Task: estimate the r²SCAN ΔSCF on r²SCAN+rVV10 geometries result for a C atom (bonded to 2 H, N and C) of intact adsorbed HNEtMe on bare Cu(111) (coverage 1.14 per nm²) (remark: not checked against measurements).
Answer: initial-state part of the C 1s shift (relative to C bonded to 2 H, N and C in gaseous HNEtMe, after adding the adsorbate-free surface's work function) 1.66 eV

Q: What does r²SCAN on HSE06 geometries give for Mg on Hf's site next to W on Hf's site in HfZrO4 in Pc (polar orthorhombic phase, Hf and Zr in alternate (001) planes, charge -2, spin 1, about C1 symmetry, nucleus: Hf with 7 O at 2.05 to 2.25 Å, 3.53 Å from the atom with the most spin)?
A: The net unpaired spin inside the atomic Voronoi polyhedron is 0.003 electrons.

Q: What does PBEsol on HSE06 geometries give for a sulfur–vacancy defect pair (S_O–V_O) in α-quartz O2Si (charge -1, spin 1/2, about C1 symmetry, nucleus: O with 2 Si at 1.60 to 1.62 Å, 3.17 Å from the atom with the most spin) (remark: a lower, rearranged state exists)?
A: The isotropic hyperfine parameter a for ¹⁷O is -23.1 MHz, the A_dip(¹⁷O) (A∥ = A_iso + 2A_dip) is -1.42 MHz, the C_Q(¹⁷O) is -5.29 MHz and the net unpaired spin inside the atomic Voronoi polyhedron is 0.032 electrons.

Task: estimate the B3LYP-D4/C-PCM with no outer waters result for [Ag(C10H12N2O8)(H2O)]3- (solvent: water) (roughly trigonal bipyramidal, singlet, ligand bound by 2 amine N and 2 carboxyl O; ligand, in any protonation state: ethylenediaminetetraacetate).
Answer: distance from the most positive H to its bonded O atom 0.992 Å, vibrational ZPE 680.7 kJ/mol and Ag coordination number 5

Task: estimate the harmonic transition-state theory on optB88-vdW//rev-vdW-DF2 result for the reaction Ir(cyclo[CCH2CH2CHCHCH2CH2CH])* → Ir* + cyclo[CCH2CH2CHCHCH2CH2CH]* on Ir(111) precovered with 3.9 N per nm² (cell cross-section 1.03 nm^2) (remark: the same calculation in rev-vdW-DF2 missed its lab check on clean surfaces' barriers; a lower path may have been missed; DFT didn't follow the whole path; the saddle is mainly another motion than the bond's breaking).
Answer: log₁₀ of the forward rate constant k_f (s⁻¹) at 200 °C -16.9, log₁₀ of the forward rate constant k_f (s⁻¹) at 300 °C -11.5 and log₁₀ of the forward rate constant k_f (s⁻¹) at 400 °C -7.8

Q: What does PBE0-D3(BJ) on r²SCAN+rVV10 geometries give for the reaction Si-C + H2 → Si-H + H-C of one molecule with one Si-C bond in hydrogenated amorphous silicon carbonitride (SiCN:H) with 21% H (modelled as Si46N32C26H28) (at one 1.96 Å bond picked as typical, with the attacked Si bonded to 3 N and 1 C, and the leaving C to 4 Si at angles of 111°, 122° and 127° to the bond) (remark: the glass is a bond-switching model; this glass's gap and easiest reactions may be those of defects)?
A: The calculated E_LUMO − E_HOMO at Γ for the starting cell without the molecule is 4.64 eV, the calculated HOMO–LUMO gap of the reactant-complex cell at Γ is 4.64 eV, the calculated E_g(Γ) at the transition state is 4.62 eV and the calculated supercell band gap at Γ in the product state is 4.62 eV.

Q: What does RPBE give for niobium diffusion along the Σ=13 (431)[-111] symmetric tilt boundary of body-centred cubic Mo (remark: the same calculation in r2SCAN missed its lab check)?
A: The Nb–V pair migration energy along [-111] (Mo sites) is 1.49 eV, the Nb–V pair migration energy along [2-57] (Mo sites) is 1.73 eV, the migration energy of the Nb interstitial or interstitialcy along [-111] is 1.53 eV and the migration energy of the Nb interstitial or interstitialcy along [2-57] is 1.53 eV.

Q: What does PBEsol on HSE06 geometries give for a beryllium–titanium defect pair (Be_Si–Ti_Si) in 4H-CSi (4H polytype, charge 0, spin 1, on the hexagonal site of Si and the quasi-cubic site of Si, about Cs symmetry, nucleus: C with 4 Si at 1.89 to 1.90 Å, 3.01 Å from the atom with the most spin, mean of 2 alike)?
A: The isotropic HFCC for ¹³C is 3.00 MHz, the dipolar part of the ¹³C hyperfine interaction, (A∥ − A_iso)/2 is 3.63 MHz and the net unpaired spin inside the atomic Voronoi polyhedron is 0.070 electrons.

Task: estimate the PBEsol on HSE06 geometries result for a nitrogen–silicon defect pair (N_C–Si_C) in diamond (C) (charge 0, spin 1/2, about Cs symmetry, nucleus: C with 4 C at 1.49 to 1.55 Å, 1.49 Å from the atom with the most spin).
Answer: isotropic HFCC for ¹³C -8.25 MHz, dipolar part of the ¹³C hyperfine interaction, (A∥ − A_iso)/2 0.95 MHz and net unpaired spin inside the atomic Voronoi polyhedron 0.001 electrons

Q: What does DD-PBE0 on r²SCAN geometries give for an added Co atom in a-LaAlO3 (q = -1 e, Fermi level in mid-gap, arithmetic mean over the global-minimum sites of the cells) (remark: not checked against measurements; a learned potential made the glass; an electronic state is unsure)?
A: The solution energy relative to a free Co atom is 1.47 eV.

Q: What does r²SCAN give for an O atom (bonded to 2 In and 2 Ga; 3.82 Å from the defect) at interstitial H (charge -1; as a hydroxyl; nearest metals Ga at 2.6 Å, Ga at 2.7 Å, In at 2.7 Å, In at 2.8 Å and In at 3.2 Å) in amorphous In-Ga-Zn-O (In:Ga:Zn = 3:1:1) (remark: such values missed their lab check; a learned potential made the glass; metals trap two of the electrons, and in HSE06 such forms are almost never as stable as charge +1)?
A: The oxygen-17 quadrupolar coupling C_Q is 4.74 MHz and the η_Q is 0.44.

Q: What does r²SCAN give for Ru on Ni's site in NiSi2 in Fm-3m (remark: not checked against measurements)?
A: The Ru impurity formation energy, referenced to bulk Ru and bulk Ni is -0.70 eV.

Task: estimate the DD-r²SCAN result for a zinc–copper defect pair (Zn_Si–Cu_i) in Si (overall spin moment 2 μB when the defect charge is +1, 1 μB when it is 0) (remark: the spin is unsure).
Answer: offset ΔQ of the potential energy curve minima for charge states +1 and 0 1.35 amu^½ Å and maximum displacement of any atom between the q = +1 and q = 0 geometries 0.10 Å

Q: What does PBEsol ΔSCF on r²SCAN+rVV10 geometries give for a Cl atom (bonded to Ti, and to 2 Hf of the surface) of intact adsorbed TiCl4 on a-HfO2 (6.7 F/nm²) (at a coverage of 0.84/nm²) (remark: not checked against measurements; one small patch, and a learned potential made the glass; the surface is metastable, as it has a lower form; a bond of the surface opens)?
A: The Cl 2p3/2 core-level shift (CLS) from the line of Cl bound to Ti in gas-phase TiCl4 is -1.36 eV.

Q: What does HSE give for Y on Al's site next to interstitial O in α-Al2O3 in R-3c (charge +2, spin 1, about C1 symmetry, nucleus: O with 3 Al at 1.88 to 2.00 Å and 1 O at 2.16 Å, with the most spin)?
A: The ¹⁷O principal hyperfine coupling constant (smallest in magnitude) is 28.7 MHz, the ¹⁷O HFC principal value A_ii (second largest in magnitude) is 28.8 MHz, the ¹⁷O A-tensor eigenvalue of largest magnitude is -135 MHz and the core-polarisation term of the isotropic ¹⁷O HFCC is 46.2 MHz.

Task: estimate the r²SCAN result for an In atom (bonded to 5 O; 3.63 Å from the defect) at interstitial H (charge +1; as a hydroxyl; nearest metals Ga at 2.5 Å, In at 2.6 Å, Ga at 2.6 Å, In at 2.7 Å and In at 2.8 Å) in amorphous In-Ga-Zn-O (In:Ga:Zn = 3:2:1) (remark: such values missed their lab check, which had only other elements; a learned potential made the glass).
Answer: ¹¹⁵In nuclear quadrupole coupling constant (C_Q) 298 MHz and η_Q 0.45